First-principles data

Task: estimate the PBEsol+DMFT result for Ir_{Co} (next to 12 Co) in Co7Al [Fm-3m, no. 225] (1 in every 28 substituted).
Answer: largest lasting moment of a d shell in the paramagnet 0.739 μB and largest instantaneous moment of a d shell 1.622 μB

Q: What does PBEsol+DMFT give for TiWO4 [Pnc2, no. 30]?
A: The largest lasting moment of a d shell in the paramagnet is 0.163 μB, the largest instantaneous moment of a d shell is 1.243 μB and the mass enhancement of the quasiparticles is 1.103.

Task: estimate the PBEsol+DMFT result for neutral V_{Cr} (site 2 of 2) in ZnCr2SnO6 [R3, no. 146] (periodic cell with 40 atoms).
Answer: largest lasting moment of a d shell in the paramagnet 2.934 μB and largest instantaneous moment of a d shell 3.077 μB

Q: What does PBEsol+DMFT give for Al substituting for Zn in ScCo4Zn [F-43m] (1 in 4)?
A: The largest lasting moment of a d shell in the paramagnet is 0.528 μB and the largest instantaneous moment of a d shell is 1.508 μB.

Q: What does PBEsol+DMFT give for a thin (010)-oriented layer of Ca2MnO4 (thickness ≈ 14 Å, indices referred to the ordered cell, Pb substituted for the outermost Ca)?
A: The largest lasting moment of a d shell in the paramagnet is 3.015 μB and the largest instantaneous moment of a d shell is 3.206 μB.

Q: What does PBEsol+DMFT give for Zn substituting for Ni (site 1 of 2) in Pt5Ni3 [P4/mmm] (16.7% Zn)?
A: The largest lasting moment of a d shell in the paramagnet is 0.369 μB and the largest instantaneous moment of a d shell is 1.075 μB.

Q: What does PBEsol+DMFT give for FeZrBr6 [C2/m]?
A: The largest lasting moment of a d shell in the paramagnet is 3.911 μB and the largest instantaneous moment of a d shell is 3.946 μB.

Task: estimate the PBEsol+DMFT result for the (11-20) face of KLiRhF6 [P312, no. 149] (film thickness 10.5 Å).
Answer: largest lasting moment of a d shell in the paramagnet 0.896 μB and largest instantaneous moment of a d shell 1.343 μB

Task: estimate the PBEsol+DMFT result for BaSr2RhO5 [Immm, no. 71].
Answer: largest lasting moment of a d shell in the paramagnet 0.520 μB, largest instantaneous moment of a d shell 1.385 μB and mass enhancement of the quasiparticles 1.603

Task: estimate the PBEsol+DMFT result for Ag substituting for Nb in NbIr [P4/mmm] (1 in 16).
Answer: largest lasting moment of a d shell in the paramagnet 0.263 μB and largest instantaneous moment of a d shell 1.718 μB

Task: estimate the PBEsol+DMFT result for V5B2P [I4/mcm, no. 140].
Answer: largest lasting moment of a d shell in the paramagnet 0.090 μB and largest instantaneous moment of a d shell 1.809 μB

Q: What does PBEsol+DMFT give for VMoS2TeSe [Pm, no. 6]?
A: The largest lasting moment of a d shell in the paramagnet is 0.616 μB, the largest instantaneous moment of a d shell is 1.901 μB and the mass enhancement of the quasiparticles is 1.571.

Task: estimate the PBEsol+DMFT result for neutral V_{Fe} in Fe2Zn2OTe3 [P222_1, no. 17] (periodic cell with 32 atoms).
Answer: largest lasting moment of a d shell in the paramagnet 2.660 μB and largest instantaneous moment of a d shell 2.814 μB

Task: estimate the PBEsol+DMFT result for neutral V_{Co} in TaCo4Cu [F-43m, no. 216] (periodic cell with 24 atoms).
Answer: largest lasting moment of a d shell in the paramagnet 0.569 μB and largest instantaneous moment of a d shell 1.532 μB

Q: What does PBEsol+DMFT give for W_{V} in Cd2InVAs4 [I-4, no. 82] (1 in every 4 substituted)?
A: The largest lasting moment of a d shell in the paramagnet is 0.336 μB and the largest instantaneous moment of a d shell is 1.858 μB.

Task: estimate the PBEsol+DMFT result for La4Ni3O8 [Fmmm, no. 69].
Answer: largest lasting moment of a d shell in the paramagnet 0.489 μB and largest instantaneous moment of a d shell 1.056 μB